{"formula": "TiVO4 (100) surface", "sg": "P-421m", "case": "6.8 Å thick film", "xc": "DFT-PBEsol", "largest single-site spin moment (m_max) [Bohr magnetons]": 1.050}
{"formula": "WVS4", "sg": "Amm2", "case": "under -3% of biaxial strain in the (10-10) plane", "xc": "DFT-HSE06", "largest single-site spin moment (m_max) [Bohr magnetons]": 0.933}
{"formula": "Sr3CdIrO6", "sg": "R-3c", "xc": "DFT-r2SCAN", "largest single-site spin moment (m_max) [Bohr magnetons]": 0.428}
{"formula": "VNbO4 (110) surface", "sg": "I41md", "case": "4.7 Å thick film", "xc": "DFT-PBEsol", "largest single-site spin moment (m_max) [Bohr magnetons]": 1.289}